We ran PBEsol on the (100) surface of CdZn4Se5 (I-4m2) (6.1 Å film) and found that its IP is 5.5 eV.
We ran LDA on a 2D sheet of Re3S4Cl (#2) (2 layers) and found that its IP is 6.8 eV.
When a 2D sheet of MoSeTe (#160) (1 layer) is calculated with LDA, the cleaving energy is 0.3 J/m^2.
When the (100) surface plane of MgCd3HgTe5 (#44) (4.7 Å film) is calculated with PBE, the average distance from each atom to its closest neighbor is 2.776 Å, the height difference between the highest and lowest nuclei in the film is 2.951 Å and the shortest interatomic distance is 2.742 Å.
We ran vdW-DF on a 2D sheet of 1T-titanium diselenide (2 layers) and found that its vacuum work function is 5.4 eV.
When NaAgSc2Te2Se2 (P4/mmm) is calculated with PBEsol, the volume per atom is 23 Å³ per atom.
When the (001) surface plane of LiAg (#141) (4.5 Å film) is calculated with PET-MAD-S 1.6 (machine-learned potential), the surface formation energy is 0.7 J/m^2.
We ran PBEsol on neutral antisite molybdenum on the titanium sublattice (MoTi) in TiMoN2 (#164) (36-atom cell) and found that its mean outward NN displacement Δr around the defect is 0.022 Å and its largest displacement of a host atom is 0.025 Å.
We ran PBE on SnGe2SiO8 (#35) and found that its computed largest energy gap near the Fermi level is 1.415 eV and its computed HOMO-LUMO gap is 1.415 eV.
We ran PBE on nitrogen incorporated on the oxygen sublattice (NO) (next to 1 Si and 2 Sn) in Sn3SiO8 (#65) (1 in 16) and found that its energy of substitution is 4.3 eV.
When the (11-20) surface plane of SnGeSe2 (#160) (6.2 Å film) is calculated with HSE06@PBE, the computed minimum vertical band gap is 1.479 eV.
We ran PBEsol on Ga2Al2P3Cl3 (C2) and found that its B0 is 62 GPa.
We ran PW91 on zincblende zinc(II) sulfide and found that its computed largest energy gap near the Fermi level is 1.974 eV and its computed HOMO-LUMO gap is 1.974 eV. In the lab, it shows a band gap of 3.6 eV (β, 0 K).
When Na3TaNb2O9 (Amm2) is calculated with PBEsol, the electron effective mass m* is 0.45 m_e.
We ran r2SCAN on Sn3Ge4Si3 (#1) and found that its a-axis lattice constant is 4.157 Å, its cell length b is 5.868 Å and its length of lattice vector c is 10.92 Å.
We ran PBE on the (001) surface plane of fcc nickel (14.1 Å film) and found that its average distance from each atom to its closest neighbor is 2.464 Å, its height difference between the highest and lowest nuclei in the film is 12.20 Å and its shortest interatomic distance is 2.441 Å.
When the neutral aluminum vacancy (VAl) in a sheet of aluminum antimonide (36-atom cell) is calculated with WC (remark: doubtful), the vacuum work function is 4.0 eV.
When Cr2Mo2FeCoB4 (#10) is calculated with SevenNet-l3i5 (machine-learned potential), the ΔHf is -0.4 eV atom⁻¹.
We ran SevenNet-l3i5 (machine-learned potential) on O substituting for N (site 2 of 2) in B3C6PN2 (P1) (1 in 8) and found that its energy of substitution is -0.7 eV.
We ran r2SCAN+rVV10 on Pb3SSe2 (#71) (remark: doubtful: it includes the strain energy of another functional's geometry) and found that its ΔHf is -0.7 eV atom⁻¹.
We ran LAK on the neutral oxygen vacancy (VO) (site 2 of 4) in Mg2ZnO3 (#2) (24-atom cell) and found that its computed largest energy gap near the Fermi level is 2.644 eV and its computed HOMO-LUMO gap is 2.644 eV.
We ran MACE-MPA-0 (machine-learned potential) on BaPbTiSnO6 (Imm2) and found that its volume per atom is 15 Å³ per atom.
We ran r2SCAN on the (001) surface plane of CaBi2 (#63) (9.1 Å film) and found that its vacuum work function is 3.7 eV.
We ran r2SCAN on the (11-20) surface plane of Al2PAs (#160) (5.9 Å film) and found that its computed band gap Eg is 0.5 eV.